Simulation summary

According to r2SCAN on HSE06 geometries, an aluminum-vacancy complex in diamond cubic Si (charge 0, spin 1/2, about C2h symmetry, nucleus: Si with 4 Si at 2.36 to 2.39 Å, 4.0 Å from the atom with the most spin, mean of 2 alike) (remark: sensitive to the k-mesh; the isotropic part lacks core polarization) has an isotropic ²⁹Si hyperfine parameter A_iso of -8.41 MHz and a silicon-29 dipolar hyperfine coupling constant (A∥ − A_iso)/2 of -1.87 MHz.
According to DFT (r2SCAN), Se on O's site in InGaZnO4 (space group P2/m) (Ga and Zn ordered in rows, charge +4, on the O site with 1 Ga at 1.94 Å and 3 In at 2.21 to 2.23 Å, atom: O with 1 Se at 1.78 Å, 1 Zn at 2.11 Å and 2 In at 2.32 to 2.40 Å, 1.8 Å from the defect) has a ground-state Bader charge of O of -1.12 e and an O Bader charge variation ΔQ with respect to the perfect lattice of 0.16 e.
According to r2SCAN ΔSCF, an In atom (neighbours O at 2.11, 2.11, 2.13, 2.13 and 2.28 Å; nearest metal Zn at 3.02 Å) in amorphous In-Ga-Zn oxide (In:Ga:Zn = 3:1:2) (defect-free, quenched sample 4) (remark: not checked against measurements; a learned potential made the glass) has an In 3d chemical shift in binding energy, referenced to the average of all In sites in the defect-free film of 0.29 eV.
According to r2SCAN ΔSCF on r2SCAN+rVV10 geometries, an F atom (in C4F5; bonded to C; F-C 1.40 Å) of reacted hexafluorobutadiene (split into C4F5 (on Ni and Si) and F (on Si)) on bare NiSi (010) substrate (Pnma axes, b < a, c) (coverage 0.89 per nm²) (remark: its lab check passed, but had no case like this; the thin slab distorts; the surface is metastable, as it has a lower form; other products may be lower) has a F 1s BE (vs. E_F, one-point calibration to experiment) of 684.97 eV.
According to ωB97M-V//ωB97X-D3(BJ), the gas-phase dissociative electron attachment e⁻ + 4-ClC6H4NH2 → C6H4Cl (SMILES Clc1cc[c]cc1) + NH2⁻ (parent molecule: 4-chloroaniline) (remark: not checked against measurements) has a thermochemical reaction threshold ΔE(0 K) of 3.84 eV.
At the HSE06 ΔSCF on r2SCAN geometries level, an O atom (of a hydroxyl; neighbours Zn at 1.99 Å (which has 5 O), Zn at 2.00 Å (5 O), Ga at 2.21 Å (5 O); H at 0.989 Å; 0.99 Å from the defect) at interstitial H (charge -1; as a hydroxyl; nearest metals Zn at 2.4 Å, Zn at 2.4 Å, Zn at 2.6 Å, Ga at 2.7 Å and Ga at 2.8 Å) in amorphous InGaZnO_x (In/Ga/Zn molar ratio 1/3/6) (remark: a learned potential made the glass; metals trap two of the electrons, and in HSE06 such forms are almost never as stable as charge +1; includes a lasting rearrangement of the glass; without the cell's charged background, about 0.2 eV higher per unit of positive charge) shows an O 1s chemical shift in binding energy, referenced to the average of all O sites in the defect-free film of 0.45 eV.
According to DFT-LDA, an 8-layer WSe2 nanosheet with atomic planes ordered AbA BcB CaC AbA BcB CaC AbA BcB from bottom to top (sites lettered from the bottom, anions in capitals) (remark: not checked against measurements; the LDA lacks long-range dispersion) has a binding energy per interface between layers of 12.44 meV/Å^2.
At the harmonic transition-state theory on optB88-vdW//rev-vdW-DF2 level, the reaction TiCpNCl2* → TiNCl2* + (Cp)* on N/Ti-terminated TiN(100) (remark: the same calculation in rev-vdW-DF2 missed its lab check on barriers) shows a base-10 logarithm of the forward reaction rate constant in s⁻¹ at 200 °C of -5.7, a base-10 logarithm of the forward reaction rate constant in s⁻¹ at 300 °C of -2.5, a base-10 logarithm of the forward reaction rate constant in s⁻¹ at 400 °C of -0.3 and a log₁₀(k_−1/s⁻¹), reverse step, per site with θ = 1 for each reacting adsorbate, T = 300 °C of -4.1.